Calculations on orthorhombic Fe2CoPt3 in Cmmm, #65 with PET-OMat-S (machine-learned potential) (remark: without LO-TO splitting) yield a top zone-centre optical mode of 249 1/cm.
With rMS-RPBEl, we obtain for Ga2AlN2P in P3m1 (at 20 GPa) a calculated band gap of 0.00 eV.